1. the first transition state in the aqueous cleavage of the Si-Si bond of SiH(SiH3)2-SiH3 (a cluster model of silicon) by HF2⁻, 3 further explicit waters, etchant at 1 mol/L, associative path; at this point: Si-F forms and 2 H transfers: ωB97M-V/SMD//B3LYP-D4 Si-Si Wiberg bond order (bond to the leaving group) 0.86, intrinsic atomic orbital charge on the central Si 0.26 e, intrinsic atomic orbital charge on the leaving Si 0.23 e, Si-F Wiberg bond order (forming bond) 0.18
2. α-Al2O3 (space group R-3c), Ge on Al's site, charge -2, spin 1/2, about C3 symmetry, nucleus: Al with 6 O at 1.87 to 2.06 Å, 2.94 Å from the atom with the most spin: PBEsol on HSE06 geometries (remark: this charge is never the stable one; the isotropic part lacks core polarization) isotropic ²⁷Al hyperfine coupling a 67.2 MHz, axial ²⁷Al hyperfine coupling b (A∥ = a + 2b) 5.33 MHz
3. CHCHCHCHC_ad → CCHCHCHC_ad + H_ad on Al-terminated γ-TiAl (110): r2SCAN+rVV10//rev-vdW-DF2 (remark: not checked against measurements; the slab's lower magnetic state isn't used) reaction energy (each species adsorbed separately) -0.54 eV
4. I ligand detachment on Al-terminated Al3Ti(110) (Al(N(CH3)2)I → Al(N(CH3)2) + I, all species adsorbed): harmonic transition-state theory on RPBE//rev-vdW-DF2 log10 of the forward rate constant in s⁻¹ (200 °C) 2.4, log10 of the forward rate constant in s⁻¹ (300 °C) 4.2, log10 of the forward rate constant in s⁻¹ (400 °C) 5.4, log10 of the backward rate constant in s⁻¹ (300 °C, per site at unit coverages) 10.5
5. low-density amorphous InGaZnO4 (5.24 g/cm³), O atom (bonded to 2 In, 1 Ga and 1 Zn at 1.87 to 2.43 Å), defect-free, melt-quenched sample 4: HSE06 on r2SCAN geometries (remark: such values missed their lab check; a learned potential made the glass) quadrupole coupling C_Q of ¹⁷O -2.46 MHz
6. CH3NH2* → CH3NH* + H* on Hf/N-terminated HfN(100): rev-vdW-DF2 (remark: this method missed its lab check; the program warned about an electronic state; the barrier may be too low, as DFT didn't follow the whole path) activation barrier from the adsorbed reactant 1.07 eV, energy of the transition state relative to the gas-phase reactant -0.14 eV
7. near-interface oxygen vacancy in a-SiO2/a-InGaZnO4, 3.1 Å into the amorphous InGaZnO4 from interface 2, total charge +2, reaction: H in the O vacancy + H on a nearby anion → the vacancy + H2: HISS (remark: one path at one site in one model; the H2 is bound to the site; the reactants have a lower arrangement; not checked against measurements) forward barrier 1.18 eV
8. amorphous In-Ga-Zn oxide (In:Ga:Zn = 1:2:1), H atom (neighbours Zn at 1.68 Å (which has 4 O), In at 1.82 Å (5 O); nearest O at 2.45 and 2.65 Å) at an O vacancy holding one H (charge 0; as H on metal; the missing O was bonded to 1 In, 1 Ga and 1 Zn; nearest metals In at 2.0 Å, Zn at 2.1 Å, Ga at 2.5 Å, Ga at 3.2 Å and Zn at 3.5 Å): r²SCAN (remark: a learned potential made the glass; this form is never the stable one in HSE06) net s spin on the atom (in its PAW sphere) 0.002 electrons
9. monoclinic β polymorph of Ga2O3 (C2/m) with O-site Cl doping (site fraction 5.56%, dopant density 3.2×10²¹/cm³), periodic array of neutral dopants, site beside 3 Ga (1 of them tetrahedral), at the undoped r2SCAN lattice, no spin-orbit coupling: TASK on r2SCAN geometries (remark: not checked against measurements) shift of the valence band edge on doping (aligned at the host's cores) 0.013 eV, spectral weight kept by the valence band edge 87 %, share of the valence band edge on Cl 6.7 %, shift of the conduction band edge on doping (aligned at the host's cores) -0.105 eV, spectral weight kept by the conduction band edge 94 %, share of the conduction band edge on Cl 1.9 %
10. Si0.5Ge0.5(001)-(2×1) with H background coverage around the reaction site, fully strained to Si (−2.0%), reaction Cl* + H* → HCl(g) (recombinative desorption) at the two atoms of one dimer (Si-Cl and Ge-H), 2.36 nm² supercell: HSE06-D3(BJ)//r2SCAN+rVV10 (remark: r2SCAN+rVV10 missed its lab check on barriers; no saddle was found; one random arrangement of the alloy) activation barrier 2.59 eV
11. amorphous ternary oxide containing gallium and zinc in a mole ratio of 1 to 5, O atom (bonded to 4 Zn; 3.16 Å from the defect) at an O vacancy (charge 0; the missing O was bonded to 1 Ga and 2 Zn; nearest metals Ga at 1.6 Å, Zn at 1.6 Å, Zn at 1.7 Å, Zn at 3.2 Å and Ga at 3.3 Å): LAK on r2SCAN geometries (remark: such values missed their lab check; a learned potential made the glass) quadrupole coupling C_Q of ¹⁷O 2.58 MHz
12. clean copper (111) surface, tetrakis(dimethylamido)hafnium adsorbed on a full inhibitor layer of 3-hexyne (bound by hexyne → C6H9* + ½ H2; 2.7 per nm²), less one molecule per cell,, surface cell area 1.48 nm²: optB88-vdW//r2SCAN+rVV10 (remark: not checked against measurements) molecular adsorption energy (negative if bound) -1.08 eV
13. hydroxylated m-HfO2(-111) slab with 2.3 singly coordinated and 2.3 bridge-bonded OH groups per nm² of surface, O atom (bonded to C, and to Hf of the surface) of intact adsorbed benzaldehyde, adsorbed at a surface density of 0.76 × 10¹⁴ per cm²: HSE06 ΔSCF on r2SCAN+rVV10 geometries (remark: not checked against measurements) core-level O 1s binding-energy shift (relative to O bonded to C in gaseous benzaldehyde) 0.58 eV
14. OH on Se's site in free-standing monolayer 1T-HfSe2: r2SCAN+rVV10 (remark: a shallow level, mostly set by the cell's size; depends on the cell's size; one charge is never the lowest in HSE06 (negative U); such values missed their lab check) transition level above valence band (+1/0) 0.78 eV, transition level below conduction band (+1/0) 0.18 eV, transition level relative to the vacuum level (+1/0) -5.12 eV
15. amorphous 2:2:1 indium-gallium-zinc oxide, O atom (bonded to 1 Ga and 3 Zn; 2.32 Å from the defect) at interstitial H (charge -1; as a hydroxyl; nearest metals Zn at 2.2 Å, In at 2.5 Å, In at 2.6 Å, Ga at 2.7 Å and Zn at 2.7 Å): HSE06 on r2SCAN geometries (remark: such values missed their lab check; a learned potential made the glass; metals trap two of the electrons, and in HSE06 such forms are almost never as stable as charge +1; includes a lasting rearrangement of the glass) quadrupole coupling C_Q of ¹⁷O -2.08 MHz
16. the gas-phase protolysis AlCl3 + (CH3)3CNH2 → Al((CH3)3CNH)Cl2 + HCl: ωB97X-D3(BJ) Al-N distance (new bond in the first product) 1.75 Å, Al-N Mayer bond order (new bond in the first product) 1.30, Hirshfeld charge on the Al in the first product 0.54 e, H-Cl distance (new bond in the second product) 1.28 Å, H-Cl Mayer bond order (new bond in the second product) 0.99
17. bare RuO2(110), H2 adsorbed, 1.18 nm² cell: transition-state theory on r2SCAN+rVV10 (remark: r2SCAN+rVV10's magnetism here may be an artefact) Arrhenius activation energy of molecular desorption (250 °C) 0.38 eV, log10 of the prefactor of molecular desorption in s⁻¹ (250 °C) 15.1, log10 of the rate constant of molecular desorption in s⁻¹ (150 °C) 10.6, log10 of the rate constant of molecular desorption in s⁻¹ (250 °C) 11.4, log10 of the rate constant of molecular desorption in s⁻¹ (350 °C) 12.0, log10 of the rate constant of molecular desorption in s⁻¹ (450 °C) 12.4
18. aqueous conversion of [Co(C6H4O2)2]²⁻ (distorted tetrahedral, quartet, ligand bound by 4 phenolic O) to [Co(C6H4O2)2(H2O)]²⁻ (trigonal bipyramidal, quartet, ligand bound by 4 phenolic O), balanced by liquid water; ligand, in any protonation state: catecholate: ωB97M-V/SMD//B3LYP-D4 with no outer waters (remark: not checked against measurements) standard Gibbs energy change at 25 °C 19.2 kJ/mol
19. 2H-tungsten disulfide, N–vacancy complex (N_{S}–V_{S}), 2H polytype, at the measured lattice, charge -1, atom: S with 3 W at 2.37 to 2.39 Å, 3.2 Å from the defect: r²SCAN Bader charge of S (ground state) -0.73 e, change in the Bader charge of S (from the perfect crystal) -0.04 e
20. gas-phase ion-pair formation e⁻ + GaMe2(OCH2CF3) → GaMe(OCH2CF3)⁺ + CH3⁻ + e⁻: ωB97M-V//ωB97X-D3(BJ) (remark: not checked against measurements) thermochemical threshold energy at 0 K 9.68 eV
21. ruthenium aluminide (space group Pm-3m, no. 221), Mo diffusion by exchange with a vacancy, replacing aluminum, paired with a vacancy on the Al sublattice, rich limits from elemental solids or vacancy formation energy falling to zero, secondary compounds ignored: optB86b-vdW on r2SCAN geometries (remark: the same calculation in r2SCAN missed its lab check; the vacancy wasn't relaxed in its final electronic state; diffusion in real samples may be far faster) activation energy of diffusion with equilibrium vacancies (Ru-rich) 6.30 eV, activation energy of diffusion with equilibrium vacancies (Al-rich) 7.56 eV
22. amorphous In-Ga-Zn oxide (In:Ga:Zn = 10:1:1), In atom (bonded to 6 O at 2.12 to 2.44 Å), defect-free, quenched sample 2: r2SCAN with semicore states (remark: such values missed their lab check, which had only other elements; a learned potential made the glass) quadrupole coupling C_Q of ¹¹⁵In 184 MHz
23. tetragonal-phase ZrO2 (P42/nmc) with substitutional nitrogen on 3.12% of the anion sublattice and 1.56% of oxygen sites left empty as compensating vacancies, constrained to polar-phase (111) (ε_biaxial = -2%), own most stable orientation, Zr32O61N2 per cell: r²SCAN (remark: the same calculation in r2SCAN+rVV10 missed its lab check; the tetragonal cell is distorted, and is tetragonal only on average) mean static permittivity (at fixed strain) 60.9, static permittivity normal to the film (at fixed strain, with its fourfold axis at about 55° to the film's normal) 94.6, lowest principal static permittivity (at fixed strain) 19.6, middle principal static permittivity (at fixed strain) 38.8, highest principal static permittivity (at fixed strain) 124.4
24. Au(111)/wz-Al0.67Sc0.33N(0001)/Au(111) heterostructure under short-circuit conditions, 8 cation planes thick, ordered alloy with zigzag chains of the rarer cation, fcc Au strained to fit the film, abrupt single-domain model, at the interface that the polarization points toward: r2SCAN+rVV10 (remark: not checked against measurements; an electrode reconstructed) areal density of contacts from the film's Al to the electrode's Au 7.2 per nm², shortest length of contacts from the film's Al to the electrode's Au 2.59 Å, mean length of contacts from the film's Al to the electrode's Au 2.64 Å, areal density of contacts from the film's Sc to the electrode's Au 14.5 per nm², shortest length of contacts from the film's Sc to the electrode's Au 2.89 Å, mean length of contacts from the film's Sc to the electrode's Au 3.19 Å